First-principles data

La₂Ni₃Al₉ (C2/c) / r2SCAN meta-GGA / worst-axis ρ0λ 47.3 ×10⁻¹⁶ Ω m²
Ti₆Sn₅ (P6₃/mmc) / r2SCAN meta-GGA / worst-axis ρ0λ 31.8 ×10⁻¹⁶ Ω m²
Ba₃Mg₂Ag₄Zn₂ (P3̄m1) / r2SCAN meta-GGA / worst-axis ρ0λ 31.9 ×10⁻¹⁶ Ω m²
PdCuSn2 (P-3m1) / r2SCAN meta-GGA / worst-axis ρ0λ 13.1 ×10⁻¹⁶ Ω m²
BaAu₁₀Sb (Pmmm) / r2SCAN meta-GGA / worst-axis ρ0λ 25.2 ×10⁻¹⁶ Ω m²
CrFe₃P₄ (Pm) / r2SCAN meta-GGA / worst-axis ρ0λ 51.7 ×10⁻¹⁶ Ω m²
Ca₃CuGa₃Si₂ (P6̄2m) / r2SCAN meta-GGA / worst-axis ρ0λ 36.1 ×10⁻¹⁶ Ω m²
Nb₃MnB₇ (Cmcm) / r2SCAN meta-GGA / worst-axis ρ0λ 29.3 ×10⁻¹⁶ Ω m²
Y₂Al₃Ge (Pmm2) / r2SCAN meta-GGA / worst-axis ρ0λ 29.7 ×10⁻¹⁶ Ω m²
FeNi₂ (Cmcm) / r2SCAN meta-GGA / worst-axis ρ0λ 12.4 ×10⁻¹⁶ Ω m² / transport spin polarization Pt 59 %
Co₂N (Pbcn) / r2SCAN meta-GGA / worst-axis ρ0λ 22.5 ×10⁻¹⁶ Ω m²
La₂Ni₂GeSi (P4mm) / r2SCAN meta-GGA / worst-axis ρ0λ 24.5 ×10⁻¹⁶ Ω m²